Formula & Symmetry & System & Theory & Remark & Result & experiment \\
\hline
ReAcMgO$_{6}$ & No. 149 & - & DFT-HSE06 & doubtful: it includes the strain energy of another functional's geometry & formation energy -2.4 eV/atom & - \\
Zn$_{4}$Mg$_{2}$SSe$_{5}$ & No. 156 & Al-for-Zn substitution (Al$_{Zn}$) (site 4 of 4), 25% Al-doped & DFT-r2SCAN & doubtful & net spin moment of the cell 0.421 μB; largest spin moment on one atom 0.131 μB & - \\
Rh3CoGa4 & P4/mmm & - & MACE-MPA-0 (machine-learned potential) & - & volume 14 Å³/atom & - \\
TaKO$_{3}$ & No. 221 & Mo-for-Ta substitution (Mo$_{Ta}$), substituted fraction x = 1/8 & BEEF-vdW & doubtful & net spin moment of the cell 0.332 μB; largest spin moment on one atom 0.226 μB & - \\
Ga$_{5}$RuY & No. 123 & Co-for-Ru substitution (Co$_{Ru}$), substituted fraction x = 1/4 & DFT-HSE06 & - & density of states within about 0.4 eV of the Fermi level 0.259 states/eV per atom & - \\
Ga$_{4}$Rh$_{3}$ & No. 166 & Au-for-Rh substitution (Au$_{Rh}$) (14-fold site), substituted fraction x = 1/12 & DFT-r2SCAN & - & lattice constant a 4.217 Å; lattice constant c 20.40 Å; mean distance from the doped site to its 14 nearest neighbours 2.794 Å; change in volume per atom 1.102 % & - \\
Cu$_{7}$Ni$_{5}$ & No. 25 & - & DFT-r2SCAN & - & lattice constant a 2.487 Å; lattice constant b 4.094 Å; lattice constant c 12.98 Å & - \\
ZnHg$_{3}$Te$_{4}$ & No. 121 & - & SCAN & - & calculated gap between filled and empty levels 0.017 eV & - \\
In$_{3}$ZnPd$_{4}$Ba$_{2}$ & No. 21 & neutral Pd monovacancy (V$_{Pd}$) (site 2 of 3), 30-site supercell & BEEF-vdW & - & density of states within about 0.4 eV of the Fermi level 0.538 states/eV per atom & - \\
La$_{3}$NTe$_{3}$ & No. 12 & P-for-Te substitution (P$_{Te}$) (next to 5 La and 1 Te), 16.7% P-doped & BEEF-vdW & - & net spin moment of the cell 1 μB; largest spin moment on one atom 0.193 μB & - \\
Na2TiO3 & C2/c & (001) surface, 10.0 Å film & TASK & - & calculated smallest direct gap 4.569 eV & - \\
Fe$_{4}$HfGe$_{6}$ & No. 121 & (001) surface plane, film 13.0 angstroms in thickness & LAK & doubtful: it includes the strain energy of another functional's geometry & surface energy 1.7 J/m2 & - \\
CuBaAsS$_{4}$ & No. 82 & neutral interstitial S (S$_{i}$), 28-site supercell & M11 & - & calculated widest gap near the Fermi level 6.802 eV; calculated gap between filled and empty levels 6.802 eV & - \\
Rh$_{3}$MnTi$_{4}$ & No. 123 & (110) surface plane, film 6.3 angstroms in thickness & r²SCAN+rVV10 & - & density of states within about 0.2 eV of the Fermi level 0.871 states/eV per atom & - \\
InLiK$_{2}$As$_{2}$ & No. 64 & (110) surface plane, film 9.9 angstroms in thickness & DFT-HSE06 & - & ionization potential 3.8 eV & - \\
TlBr & No. 63 & - & DFT-HSE06 & - & calculated widest gap near the Fermi level 2.721 eV; calculated gap between filled and empty levels 2.721 eV & TlBr (cubic, Pm-3m): band gap = 2.64 eV (4.2 K) \\
Al$_{3}$GaP$_{3}$As & No. 156 & (11-20) surface plane, film 3.9 angstroms in thickness & DFT-r2SCAN & - & electron affinity 3.7 eV & - \\
Al$_{2}$V$_{2}$B & No. 38 & - & DFT-r2SCAN & - & density 4.165 g/cm³; mean distance to the nearest neighbour 2.291 Å; lattice constant a 2.994 Å; lattice constant b 3.073 Å; lattice constant c 28.88 Å; mean distance from B to its 2 nearest neighbours 2.176 Å & - \\
Pb$_{2}$SeTe & No. 59 & (100) surface plane, film 13.3 angstroms in thickness & DFT-PBEsol & doubtful & surface energy 0.3 J/m2 & - \\
MoNb$_{2}$ & No. 139 & (001) surface plane, film 19.4 angstroms in thickness & MS-B86bl & - & density of states within about 0.2 eV of the Fermi level 0.991 states/eV per atom & - \\
V$_{2}$Mg$_{2}$O$_{7}$ & No. 12 & - & DFT-HSE06 & - & shortest distance between two atoms 1.679 Å & - \\
Lu$_{4}$SO$_{7}$ & No. 8 & - & DFT-PBEsol & - & bulk modulus 135 GPa & - \\
Rh2O3(II)-type In$_{2}$O$_{3}$ & - & (010) surface plane, film 8.3 angstroms in thickness & DFT-r2SCAN & - & electron affinity 5.8 eV & In2O3 (Ia-3): electron affinity = 4.5 eV \\
NiAl2 & - & (100) film, about 8 Å thick ({100} on the underlying tetragonal axes) & HLE17 & - & work function 5.1 eV & - \\